DFT results

Within PBEsol on HSE06 geometries, a complex of H in an interstitial position and a substitutional Sn impurity in silicon (charge 0, spin 1/2, about C3v symmetry, nucleus: Si with 4 Si at 2.35 to 2.36 Å, 6.02 Å from the atom with the most spin, mean of 3 alike) (remark: this charge is never the stable one; sensitive to the k-mesh) is found to have a local spin population from Voronoi analysis of 0.011 electrons.